At the HSE level, the point defect Pb<sub>In</sub> (site 2 of 2) in In<sub>4</sub>Al<sub>3</sub>Sb<sub>7</sub> [Imm2, No. 44] (1 out of 8) (remark: doubtful: it includes the strain energy of another functional's geometry) shows a substitution energy of 1.2 eV.
According to r²SCAN, the point defect Br<sub>Te</sub> (next to 3 K, 1 Sc and 2 Y) in K<sub>2</sub>YScTe<sub>4</sub> [P2/m, No. 10] (1 out of 16) has a substitution energy of -0.2 eV.
According to rev-vdW-DF2, the point defect Ag<sub>Cd</sub> in CdInSbS [R3m, No. 160] (1 out of 7) (remark: doubtful: it includes the strain energy of another functional's geometry) has a substitution energy of 0.8 eV.
According to SevenNet-l3i5 (machine-learned potential), the point defect Cl<sub>O</sub> (site 3 of 3) in KLaTi<sub>2</sub>O<sub>6</sub> [P4/mmm, No. 123] (1 out of 24) has a substitution energy of 2.8 eV.
According to GGA-PBEsol, the point defect Nb<sub>Hf</sub> (6-fold site) in Hf<sub>2</sub>Ir [Fd-3m, No. 227] (1 out of 16) has a substitution energy of 0.6 eV.
According to rev-vdW-DF2, the point defect I<sub>Se</sub> (3-fold site) in GeSb<sub>2</sub>SeTe<sub>3</sub> [Pm, No. 6] (1 out of 4) (remark: doubtful) has a substitution energy of 0.0 eV.
According to GGA-PBEsol, the point defect Cd<sub>Sc</sub> in wolframite-type ScTaO<sub>4</sub> (1 out of 4) has a substitution energy of 8.3 eV.
According to optB86b-vdW, the point defect Ni<sub>Ru</sub> in Ti<sub>3</sub>Ru [Cmcm, No. 63] (1 out of 8) (remark: doubtful: it includes the strain energy of another functional's geometry) has a substitution energy of 0.7 eV.
At the SevenNet-l3i5 (machine-learned potential) level, Se substituting for O (site 3 of 6) in delta′-SrSiO3 [P21/c] (1 in 24) shows a substitution energy of 5.1 eV.
At the r2SCAN+D3(BJ)-ATM level, the point defect Re<sub>Nb</sub> (12-fold site) in Nb<sub>5</sub>Te<sub>4</sub> [I4/m, No. 87] (1 out of 25) shows a substitution energy of 0.5 eV.
At the SevenNet-l3i5 (machine-learned potential) level, the point defect Zn<sub>Ga</sub> (4-fold site) in YAu<sub>2</sub>Ga<sub>2</sub> [Cmme, No. 67] (1 out of 12) shows a substitution energy of 0.1 eV.
According to MACE-MPA-0 (machine-learned potential), the point defect Pb<sub>Sn</sub> in ζ′-Au<sub>5</sub>Sn (1 out of 4) has a substitution energy of 0.4 eV.